Computed values

DFT (r2SCAN) run on Au5GaMg2 [I4/mmm] finished: unscreened plasma energy of free electrons = 7.22 eV, least unscreened plasma energy over polarisations = 6.69 eV, plasmonic quality −ε1/ε2 at 633 nm = 1.8, sunlight absorbed by an opaque piece = 20 %, daylight through a 10 nm film = 28 %, width of hyperbolic range = 0.00 eV
r2SCAN+SOC run on RbSTl [Pnma] finished: valence spin splitting = 0.00 meV, valence spin splitting coefficient α = 0.00 eV Å, conduction spin splitting = 0.00 meV, conduction spin splitting coefficient α = 0.00 eV Å